According to a test of r²SCAN+U's magnetic order (no splitting calculated), TaMnO₄ (space group I4₁md) (remark: not an altermagnet) has a mean altermagnetic spin-splitting energy calculated with the HSE06 hybrid functional of 0.000 eV.